Computed values

compound  system  functional  result
Al(CH3CH(CH2)CH3)2(EtCp) adsorbed on Al-terminated RuAl(100)  -  rev-vdW-DF2  shortest bond from adsorbate Al to surface Al 2.52 Å; nearest-neighbour Al_ads–Ru_surf distance 2.71 Å; nearest-neighbour C_ads–Al_surf distance 2.08 Å; longest aluminum-carbon bond length in the adsorbate 2.43 Å; longest C–C bond in the adsorbed species 1.58 Å
Al(acetylacetonate)I2/Al3Sc(111) (Al/Sc-terminated)  acac: acetylacetonate  rev-vdW-DF2  shortest bond from adsorbate Al to surface Al 2.63 Å; nearest-neighbour Al_ads–Sc_surf distance 3.16 Å; nearest-neighbour O_ads–Al_surf distance 1.85 Å; nearest-neighbour O_ads–Sc_surf distance 2.12 Å; nearest-neighbour I_ads–Sc_surf distance 3.15 Å; internal Al-C bond length of the adsorbate 2.09 Å
Al(Me-amd)I adsorbed on Al-terminated θ-CuAl2(001)  Me-amd: N,N'-dimethylacetamidinate  rev-vdW-DF2  shortest bond from adsorbate Al to surface Al 2.58 Å; nearest-neighbour N_ads–Al_surf distance 1.98 Å; nearest-neighbour C_ads–Al_surf distance 2.11 Å; internal Al-N bond length of the adsorbate 1.97 Å; longest carbon-nitrogen bond length in the adsorbate 1.54 Å; internal Al-C bond length of the adsorbate 2.55 Å